Simulation summary

compound; case; functional; remark; in-plane stress along the cell's 5.01 Å edge (of the equally strained bulk crystal, positive if tensile) [GPa]; in-plane stress perpendicular to the cell's 5.01 Å edge (of the equally strained bulk crystal, positive if tensile) [GPa]; in-plane shear stress magnitude along the cell's 5.01 Å edge (of the equally strained bulk crystal) [GPa]; surface stress along the cell's 5.01 Å edge (positive if tensile) [N/m]; surface stress perpendicular to the cell's 5.01 Å edge (positive if tensile) [N/m]; magnitude of the shear surface stress along the cell's 5.01 Å edge [N/m]
freestanding (010)-oriented antipolar Pbca ZrO2 thin film with a thickness of 6 cation layers; 10.1 × 5.3 × 5.1 Å cell setting, -1.5% equibiaxial strain, adsorbate-free; r2SCAN+rVV10; not checked against measurements; -5.94; -5.47; 0.01; 1.15; -0.35; 0.00